First-principles data

compound	space group	system	theory	work function [eV]
Zn2Ni3Si(1 1 0)	No. 123	spin-unpolarized	r2SCAN meta-GGA	4.69
Hf2TiTa5Au2	Pmma	(001) surface	r2SCAN meta-GGA	4.63